According to r2SCAN with HSE06 band edges, interstitial H in MgSnN2 in Pna21 (in the growth that favours it most) has a defect formation energy ΔHD,q (q = +1, EF = EV) of -0.62 eV and a defect formation energy ΔHD,q (q = 0, EF = EV) of 1.62 eV.
At the r2SCAN+rVV10 level, a (111)-oriented Ba3AlO surface in #221 (top layer half a layer of O, then Ba3Al) shows an isotropic part of the surface stress tensor (positive for tension) of -0.2 N/m.
At the r2SCAN with HSE06 band edges level, O vacancy in BaLa2Sc2O7 in P42/mnm (site 8j at 0.3 0.3 0.29) (remark: further charges may be stable) shows a ZPL energy for hole capture by the +1 charge state of 3.21 eV, a Franck–Condon shift for hole capture at charge +1 of 0.82 eV, a ⟨ħω⟩ (h⁺ capture, initial q = +1) of 53 meV, a Huang–Rhys factor S (lower bound, hole capture, q = +1) of 15.5, a classical barrier ΔEb for non-radiative hole capture in the +1 charge state of 1.73 eV and an Eem (radiative h⁺ capture, initial charge +1) of 2.39 eV.
At the HSE06 level, the C_P defect in CuPt-ordered In2AsP in #160 shows a (0/-) defect level above the top of the valence band of 0.02 eV and a (0/-) defect level below the bottom of the conduction band of 0.81 eV.
According to r²SCAN, a (100)-oriented bcc La surface (top layer La, then La) has an E_vac − EF of 2.6 eV. As measured, La (α, hexagonal, P63/mmc) has a work function of 3.5 eV.
At the PBE0 level, the H_i-Vac_O complex in bixbyite In2O3 shows a pairing energy for (Vac_O-H_i)³⁺ from Vac_O²⁺ + H_i⁺ (isolated defects minus complex) of -0.54 eV.
According to HSE06, Zn on Sn's site in LiNbO3-type ZnSnO3 in R3c has a (+/-) defect level above the top of the valence band of 0.90 eV, a (+/-) defect level below the bottom of the conduction band of 2.25 eV, a (-/2-) defect level above the top of the valence band of 1.00 eV and a (-/2-) defect level below the bottom of the conduction band of 2.14 eV.
According to r²SCAN, the (001) surface of NaCuF3 in P21/c (ending in Na over F, from the bulk band edges) has an E_vac − E_VBM of 5.1 eV.